DFT results

crystal & space group & case & method & computed band gap [eV] & measured \\
\hline
MnSb2F12 & P-1, #2 & - & HSE06 & 4.37 & - \\
NiAs-type CrTe & P63/mmc & (11-20) surface, 6.1 Å film & r²SCAN & 0.00 & bulk CrTe (B8_1 (NiAs type), P63/mmc): band gap 0 eV (metallic, no gap) \\